[TASK] complex of one oxygen vacancy and 2 hydrogen atoms near the m-HfO2(001)/a-SiO2 interface, interface 1, 5.9 Å deep in the monoclinic HfO2 (remark: one site in one model; the passivant doesn't stay bonded at the defect; its depth differs with its charge; the same calculation in HSE06 missed its lab check): defect level (+4/+2) measured from the valence band edge of monoclinic HfO2 = 1.06 eV